| Formula | Space group | Case | Functional | Remark | Result |
|---|---|---|---|---|---|
| Ru(0001), with a full layer of H in fcc hollows | - | surface Ru atom (bonded to 3 H and 9 Ru, and to C of the adsorbate; level with the adsorbate-free surface's top heavy atom) beside intact adsorbed C2H2, coverage 0.99 per nm² | PBEsol ΔSCF on r2SCAN+rVV10 geometries | at best metastable, as a reacted form is lower; a bond of the surface opens | EB(Ru 3d5/2) (EF = 0, calibrated to one experimental line) 279.83 eV; Ru 3d5/2 binding energy shift relative to the substrate peak -0.17 eV |
| reaction Ni(CH2CHCH2)(Cp)* → Ni(CH2CHCH2)* + (Cp)* on Si-terminated NiSi2(111) precovered with 5.2 H per nm² | - | surface cell area 1.15 nm² | harmonic transition-state theory on RPBE//rev-vdW-DF2 | DFT didn't follow the whole path; may be too fast, as any rise to the separated fragments isn't counted | log10(k1/s⁻¹), forward step, T = 200 °C 8.9; log10(k1/s⁻¹), forward step, T = 300 °C 9.8; log10(k1/s⁻¹), forward step, T = 400 °C 10.4; log10 γ (reaction probability per gas-phase collision with the surface, no blocking by the layer, 300 °C) -7.7 |
| the reactant complex of the gas-phase ligand exchange NiHCl + BH3 → NiH2 + BH2Cl | - | triplet | ωB97X-D3(BJ) | - | d(B–Cl) for the bond formed by the reaction 3.99 Å; Mayer bond order (MBO) of the B–Cl bond created during the reaction 0.05 |
| α-cristobalite SiO2(101) with 4.9 single silanols per nm² | - | adsorbed product of the step O-GaCl2* + Sb(SiMe3)3 → O-GaCl(Sb(SiMe3)2)* + SiMe3Cl (earlier: GaCl3 monomer binds at O-H and loses Cl as HCl), coverage 0.61 per nm² | r2SCAN on r2SCAN+rVV10 geometries | the product may have lower forms | vacuum-level shift upon adsorption (vs. the adsorbate-free surface) -0.47 eV |
| amorphous InGaZnO4 with 6.9 OH per nm² | - | band of the O-H stretch of hydrogen-bonded OH bonded to Si (one mode per cell) at the reacting site after the step O-Si(SiCl3)Cl2* + H2O → O-Si(SiCl3)Cl(OH)* + HCl (earlier: Si2Cl6 binds at O-H and loses Cl as HCl; SiCl3 = trichlorosilyl), 1.2 nm² cell | rev-vdW-DF2 | one small patch, and a learned potential made the glass; the product may have lower forms | mean bond distance of the stretching bonds 1.008 Å |
| zinc-blende GaAs | F-43m | As on Ga's site next to Sn on Ga's site, charge 0, spin 1/2, about Cs symmetry, nucleus: As with 4 Ga at 2.44 to 2.45 Å, 5.56 Å from the atom with the most spin | PBEsol on HSE06 geometries | - | ⁷⁵As nuclear quadrupole coupling constant -11.0 MHz; Voronoi atomic spin population ρ 0.013 electrons |
| amorphous In-Ga-Zn oxide (In:Ga:Zn = 1:3:6) | - | O atom (bonded to 2 Ga and 1 Zn; 3.56 Å from the defect) at an O vacancy holding two H (charge +2; as one H on metal and a hydroxyl; the missing O was bonded to 1 Ga and 3 Zn; nearest metals Ga at 1.6 Å, Zn at 2.1 Å, Zn at 2.1 Å, Zn at 2.6 Å and In at 3.4 Å) | r²SCAN | not checked against measurements; a learned potential made the glass; without the cell's charged background, about 0.2 eV higher per unit of positive charge; with the core hole its sign may differ | initial-state O 1s core-level binding energy shift relative to the O average in the defect-free film 0.25 eV; initial-state O 1s core-level shift (CLS) from the same atom's binding energy in the pristine structure 0.78 eV |
| diamond(100)(2×1) with each dimer atom capped by one H | - | etch step (*C)2(*CH)CH + H(g) → (*C)(*CH)CH2 + *C• (H• breaking the C-C back bond), 1.01 nm² surface cell | transition-state theory on HSE06-D3(BJ)//r2SCAN+rVV10 | this method missed its lab check on barriers; semilocal DFT tends to lower or remove radicals' barriers | log10 of the rate per empty site in s⁻¹ for gas-phase reactant at 1 Torr crossing the barrier at 25 °C -24.6; log10 of the rate per empty site in s⁻¹ for gas-phase reactant at 1 Torr crossing the barrier at 250 °C -11.9; log10 of the rate per empty site in s⁻¹ for gas-phase reactant at 1 Torr crossing the barrier at 600 °C -5.2 |
| amorphous In-Ga-Zn oxide (In:Ga:Zn = 2:1:3) | - | O atom (bonded to 2 In and 2 Zn; 2.95 Å from the defect) at an O vacancy holding two H (charge 0; as two H on metals; the missing O was bonded to 1 Ga and 3 Zn; nearest metals Zn at 1.9 Å, Zn at 2.0 Å, Zn at 2.5 Å, Ga at 3.2 Å and Zn at 3.3 Å) | LAK on r2SCAN geometries | such values missed their lab check; a learned potential made the glass | oxygen-17 quadrupolar coupling C_Q 2.14 MHz |
| Co_i in amorphous Ge2As3Se5 | - | electron chemical potential at midgap | r²SCAN | not checked against measurements; a learned potential made the glass; the guest binds to a flaw of the glass in some cells | most stable charge state 1 e |
| CoSi2 | Fm-3m | C atoms randomly occupying interstitial sites, 2.9 per 100 lattice sites, begun near sites of Co, with those atoms pushed between the sites instead | LDA on PBEsol geometries | - | electronic density of states at the Fermi energy, N(EF) 0.25 states/(eV atom) |
| Si | - | F in an interstitial position next to C in an interstitial position, N↑ − N↓ equivalent to 1 μB at q = 0 and 0 μB at q = -1 | r²SCAN | such energies were too low in their lab check | Eem^vert (e⁻ capture, initial q = 0) 0.18 eV; vertical photoionisation energy for electron release from charge state -1 0.35 eV; vertical transition energy for radiative hole capture, initial charge state -1 0.43 eV; vertical photoionisation energy for hole release from charge state 0 0.59 eV |
| AlCl3* → AlCl2* + Cl* on Al/Ni-terminated NiAl(110) with 8.5 preadsorbed CO per nm² | - | surface cell area 0.94 nm² | optB88-vdW//rev-vdW-DF2 | the same calculation in rev-vdW-DF2 missed its lab check on clean surfaces' barriers; the barrier may be too high, as the path starts above the reactants' lowest state; the saddle has no imaginary mode on a rigid slab | reaction barrier measured from the adsorbed reactant 0.44 eV |
| a-In-Zn-O (cation ratio In:Zn = 1:1) | - | O atom (of a hydroxyl; neighbours In at 2.16 Å (which has 6 O), In at 2.22 Å (5 O); H at 0.978 Å; 0.98 Å from the defect) at interstitial H (charge -1; as a hydroxyl; nearest metals Zn at 2.5 Å, In at 2.6 Å, In at 2.8 Å, Zn at 2.8 Å and In at 3.5 Å) | r²SCAN | not checked against measurements; a learned potential made the glass; it may ionize in a larger cell; metals trap two of the electrons, and in HSE06 such forms are almost never as stable as charge +1; includes a lasting rearrangement of the glass; without the cell's charged background, about 0.2 eV higher per unit of positive charge; with the core hole its sign may differ | initial-state O 1s core-level binding energy shift relative to the O average in the defect-free film 0.45 eV; initial-state O 1s core-level shift (CLS) from the same atom's binding energy in the pristine structure 0.38 eV |
| gaseous V(SH)2 | - | name: bis(sulfanyl)vanadium | G0W0@ωB97X-D3(BJ)//ωB97X-D3(BJ) | not checked against measurements | EB of occupied level 1 (numbered from the HOMO, degenerate levels grouped) 9.2 eV; EB of occupied level 2 (numbered from the HOMO, degenerate levels grouped) 9.5 eV; EB of occupied level 3 (numbered from the HOMO, degenerate levels grouped) 9.7 eV; EB of occupied level 4 (numbered from the HOMO, degenerate levels grouped) 9.8 eV; EB of occupied level 5 (numbered from the HOMO, degenerate levels grouped) 10.0 eV; EB of occupied level 6 (numbered from the HOMO, degenerate levels grouped) 10.0 eV |
| ordered Ga0.5Al0.5Sb | P-4m2 | K on the Al site, ordered phase of the alloy | r2SCAN+rVV10 | - | QTAIM charge of the K atom with the defect in the -1 charge state 0.72 e; QTAIM charge of the K atom with the defect in the -2 charge state 0.72 e |